First-principles data

At the r2SCAN level, Ca3Ga2Si2 (space group Immm) shows a net magnetic moment of 0.00 μB per atom.
According to r2SCAN, intrinsic part, bands filled at 300 K, LaZnSn (space group P6_3/mmc) has a spin Hall conductivity in r2SCAN with the spin along its own flow of 4 ħ/e S/cm and a spin Hall conductivity in r2SCAN of -13 ħ/e S/cm.